formula  space group  theory  volume per atom [A^3/atom]
BiAlSe$_3$  P2$_1$/c  HSE06+D3  26
CaB$_2$C$_6$  Cmmm  r2SCAN meta-GGA  12
Sc$_3$Ti$_2$N$_4$  C2/m  r2SCAN meta-GGA  12
NiOsSb$_4$  P2/m  r2SCAN meta-GGA  22